{"compound": "monoclinic SnSi2Ge3", "space_group": "Cm, monoclinic", "method": "r2SCAN", "lowest optical phonon frequency at Γ (imaginary shown as negative) [1/cm]": 72.20}
{"compound": "Hf2C", "space_group": "Fd-3m", "method": "PET-OMAD-S (machine-learned potential)", "formation energy from the elements [eV/atom]": -0.71}
{"compound": "orthorhombic WAlO4", "space_group": "Cmmm, orthorhombic", "system": "+2% biaxial strain in the (001) plane", "method": "PBEsol", "lowest optical phonon frequency at Γ (imaginary shown as negative) [1/cm]": 172.2}
{"compound": "Nb3Mo", "space_group": "Cmcm", "method": "r2SCAN", "density [g/cm3]": 8.990, "⟨dNN⟩ [Å]": 2.779, "lattice constant a [Å]": 6.525, "unit-cell parameter b [Å]": 9.052, "c lattice constant [Å]": 4.686, "average Nb-site bond length (first coordination sphere) [Å]": 2.911}
{"compound": "2H-WSe2", "method": "PET-OMAD-S+D3(BJ) (machine-learned potential)", "lowest optical phonon frequency at Γ (imaginary shown as negative) [1/cm]": 29.10}
{"compound": "rhombohedral Ca2GeI6", "space_group": "R-3m, rhombohedral", "system": "on the lattice of Sr2GeI6", "method": "HSE06+D3(BJ)", "remark": "without LO-TO splitting", "highest phonon wavenumber at q = 0 (without LO–TO splitting) [1/cm]": 226}
{"compound": "Li2TlAsBr6", "space_group": "R-3", "method": "PBEsol", "volume per atom [Å3/atom]": 29.8}
{"compound": "tetragonal LiAuMoO4", "space_group": "I-4, tetragonal", "method": "r2SCAN", "lowest optical phonon frequency at Γ (imaginary shown as negative) [1/cm]": -74.12, "average high-frequency dielectric constant": 4.156, "direction-averaged n(0)": 2.038, "signed birefringence (nε − nω)": 0.188}
{"compound": "γ''-NbNi3", "space_group": "I4/mmm", "system": "+2% uniaxial strain along [001], other dimensions held", "method": "r2SCAN", "⟨dNN⟩ [Å]": 2.550, "smallest first-neighbour distance of nickel [Å]": 2.550, "longest Ni–X distance (X = first-shell neighbor) [Å]": 2.613}
{"compound": "trigonal Ru5IrNi3", "space_group": "P31m, trigonal", "method": "HSE06", "density of electronic states g(E) within roughly 0.2 eV on either side of the Fermi level [states/eV per atom]": 0.911}
{"compound": "SnBi4Se7", "space_group": "P-3m1", "method": "LDA", "elastic tensor component C44 [GPa]": 38.05, "νH": 0.256}
{"compound": "Cd4SnGeO8", "space_group": "C2/m", "system": "+0.5% biaxial strain in the (010) plane", "method": "HSE06", "lattice constant a [Å]": 11.29, "unit-cell parameter b [Å]": 6.325, "c lattice constant [Å]": 6.298, "density [g/cm3]": 6.821, "⟨dNN⟩ [Å]": 2.024, "smallest first-neighbour distance of germanium [Å]": 1.859}
{"compound": "trigonal Ga4N3As", "space_group": "P3m1, trigonal", "system": "+3% uniaxial strain along [1-100], other dimensions held", "method": "r2SCAN", "remark": "without LO-TO splitting", "highest phonon wavenumber at q = 0 (without LO–TO splitting) [1/cm]": 637}
{"compound": "orthorhombic CsRbH2Po2", "space_group": "Amm2, orthorhombic", "method": "PBEsol", "volume per atom [Å3/atom]": 34.2}
{"compound": "4H-SnS2", "system": "+1.8% shear strain between [0001] and [1-100]", "method": "HLE17", "computed direct gap Eg,dir [eV]": 2.088, "experiment": "unstrained SnS2 (CdI2 type (C6), P-3m1): smallest direct gap = 2.88 eV (direct transition, optical absorption)"}
{"compound": "monoclinic Pb2HgSn3Se6", "space_group": "C2/m, monoclinic", "method": "MACE-MPA-0 (machine-learned potential)", "Voigt–Reuss–Hill shear modulus [GPa]": 14.59, "modulus of elasticity (Hill average) [GPa]": 36.72, "νH": 0.258, "isotropic aggregate VP [km/s]": 2.534, "vt (polycrystal) [km/s]": 1.447, "Debye temperature ΘD from the average sound velocity [K]": 156.4}
{"compound": "tetragonal BeCd3Te4", "space_group": "I-42m, tetragonal", "method": "GAM", "volume per atom [Å3/atom]": 34.2}
{"compound": "Ir3Pd3Ge2Si", "space_group": "P-6", "method": "MS-PBEl", "remark": "doubtful: it includes the strain energy of another functional's geometry", "formation energy from the elements [eV/atom]": -0.35}
{"compound": "TaMo3", "space_group": "Immm", "system": "+1.5% shear strain between [010] and [001]", "method": "HSE06", "density of electronic states g(E) within roughly 0.2 eV on either side of the Fermi level [states/eV per atom]": 0.368, "average Fermi velocity [10⁵ m/s]": 8.563, "E_strain [meV/atom]": 1.829, "shearing stress [GPa]": 2.452}
{"compound": "Ta2Ir", "space_group": "I4/mmm", "method": "PBEsol", "density of electronic states g(E) within roughly 0.2 eV on either side of the Fermi level [states/eV per atom]": 0.816, "average Fermi velocity [10⁵ m/s]": 5.301, "direction-averaged Drude plasma frequency [eV]": 6.742, "basal-plane Drude plasma energy ħω_p [eV]": 6.957, "unscreened plasma frequency along c [eV]": 6.290, "direction-averaged ρλ [10⁻¹⁶ Ω m²]": 7.135}
{"compound": "hexagonal Ti3IrPdIn3", "space_group": "P-6, hexagonal", "method": "r2SCAN", "formation energy from the elements [eV/atom]": -0.54}
{"compound": "orthorhombic Pd2AuZn", "space_group": "Cmmm, orthorhombic", "method": "HSE12+SOC", "volume per atom [Å3/atom]": 15.1}
{"compound": "cubic Au3Rh", "space_group": "Pm-3m, cubic", "method": "r2SCAN", "average Fermi velocity [10⁵ m/s]": 3.948}
{"compound": "tetragonal Mg2HgO3", "space_group": "I4/mmm, tetragonal", "method": "TASK", "density of electronic states g(E) within roughly 0.2 eV on either side of the Fermi level [states/eV per atom]": 0.023}